According to r²SCAN+U+rVV10, Co2RhCl8 in C2/m has a 3d orbital population per Co atom (occupied states) of 7.2, a centre of gravity of the occupied Co 3d states with respect to the Fermi energy of -3.16 eV, a 4d orbital population per Rh atom (occupied states) of 7.4, a centre of gravity of the occupied Rh 4d states with respect to the Fermi energy of -2.98 eV, a 3p orbital population per Cl atom (occupied states) of 5.4 and a centre of gravity of the occupied Cl 3p states with respect to the Fermi energy of -2.52 eV.

At the r2SCAN meta-GGA level, Y2MgZrO6 in P21/c shows an elastic stiffness C44 of 103 GPa, an elastic stiffness C55 of 77.3 GPa, an elastic stiffness C66 of 78.8 GPa, an elastic stiffness C15 of -4.6 GPa, an elastic stiffness C25 of 11.5 GPa and an elastic stiffness C35 of -16.1 GPa.